Q: What does r²SCAN give for the Mössbauer hyperfine parameters of 193Ir in FeIrPt2 intermetallic (#65)?
A: The quadrupole splitting (Ir) is 0.50 mm/s, the field gradient Vzz (Ir) is 3.01 ×10²¹ V/m² and the field gradient's asymmetry (Ir) is 0.67.

Q: What does r²SCAN give for the Mössbauer hyperfine parameters of 197Au in Zr3Ir2AuAl3 intermetallic (#189)?
A: The quadrupole splitting (Au) is 2.62 mm/s, the field gradient Vzz (Au) is 24.7 ×10²¹ V/m² and the field gradient's asymmetry (Au) is 0.00.

Q: What does r²SCAN give for the Mössbauer hyperfine parameters of 193Ir in BaNiIrGa intermetallic (#160)?
A: The quadrupole splitting (Ir) is 1.64 mm/s, the field gradient Vzz (Ir) is 10.6 ×10²¹ V/m² and the field gradient's asymmetry (Ir) is 0.00.

Q: What does r²SCAN give for the Mössbauer hyperfine parameters of 197Au in CuAu2F8 (copper gold fluoride) (#14)?
A: The quadrupole splitting (Au) is -2.92 mm/s, the field gradient Vzz (Au) is -27.5 ×10²¹ V/m² and the field gradient's asymmetry (Au) is 0.12.